compound	system	method	remark	out-of-plane electric field in the film (negative if it opposes the polarization) [MV/cm]
short-circuited TiN(111)/Al0.67Sc0.33N(0001)/TiN(111) capacitor with a wurtzite film and Ti-terminated electrodes	8 cation planes thick, ordered alloy with zigzag chains of the rarer cation, rock-salt TiN strained to fit the film, single domain, with Mg in place of all the outermost cations at its top interface, polarized toward the top interface	r2SCAN+rVV10	not checked against measurements; the electrode is strained by up to 5.6%; an interface reacted	4.0
ferroelectric orthorhombic (Pca2_1) Hf0.5Zr0.5O2(001) sandwiched between short-circuited Mo(001) electrodes	8 cation planes thick, ordered alloy, bcc Mo strained to fit the film, abrupt single-domain model, polarization counted from cubic fluorite	LDA on r2SCAN+rVV10 geometries	not checked against measurements; the electrode is strained by up to 5.6%	2.3
ferroelectric o-phase (Pca21) Hf0.5Zr0.5O2 (001) layer between two grounded Ta-terminated TaN (111) contacts	8 cation planes thick, ordered alloy, rock-salt TaN strained to fit the film, abrupt single-domain model, polarization counted from cubic fluorite, with 1/2 H added for each outermost cation at its top interface, polarized away from the top interface	LDA on r2SCAN+rVV10 geometries	not checked against measurements	4.7
tetragonal PbTiO3(001) thin film (space group P4mm) with iridium (001) top and bottom electrodes shorted together	16 cation planes thick, ending in TiO2 below and PbO above, fcc Ir strained to fit the film, abrupt single-domain model, polarized toward the top interface	PBEsol on r2SCAN+rVV10 geometries	not checked against measurements	0.9
tetragonal KNbO3(001) thin film (space group P4mm) with vanadium (001) top and bottom electrodes shorted together	16 cation planes thick, ending in NbO2 below and KO above, bcc V strained to fit the film, abrupt single-domain model, polarized away from the top interface	LDA on r2SCAN+rVV10 geometries	not checked against measurements; the electrode is strained by up to 5.8%; sensitive to the k-mesh; carriers spilled into the film in r2SCAN+rVV10, so barriers and fields reflect a pinned band edge, not the interface	0.5
tetragonal BaTiO3(001) thin film (space group P4mm) with platinum (001) top and bottom electrodes shorted together	17 cation planes thick, ending in TiO2, fcc Pt strained to fit the film, abrupt single-domain model, with Sn in place of all the outermost cations at its top interface, polarized toward the top interface, reached by spontaneous reversal from the opposite polarity	r2SCAN+rVV10	not checked against measurements	3.4
a shorted capacitor of wurtzite Al0.75Y0.25N (0001) between Zr-ended ZrB2(0001) electrodes	8 cation planes thick, ordered alloy with zigzag chains of the rarer cation, AlB2-type ZrB2 strained to fit the film, abrupt single-domain model	TASK on r2SCAN+rVV10 geometries	not checked against measurements; the electrode is strained by up to 5.6%; carriers spilled into the film in r2SCAN+rVV10, so barriers and fields reflect a pinned band edge, not the interface	14.2
ferroelectric orthorhombic (Pca2_1) Hf0.5Zr0.5O2(001) sandwiched between short-circuited Ta(001) electrodes	8 cation planes thick, ordered alloy, bcc Ta strained to fit the film, abrupt single-domain model, polarization counted from cubic fluorite	r2SCAN+rVV10	not checked against measurements	-1.7